Compound	Symmetry	Method	Fröhlich αe	Binding energy of the large electron polaron [meV]	Average LO phonon energy [meV]	High-frequency dielectric constant ε∞ used in the polaron model	Zero-frequency permittivity ε(0) used in polaron modelling
RhBO3	R-3c	r2SCAN meta-GGA	0.46	45.8	99	6.91	8.5
rhombohedral Ag1 F2 Na1	R-3m	r2SCAN meta-GGA	2.82	102.0	36	3.00	5.0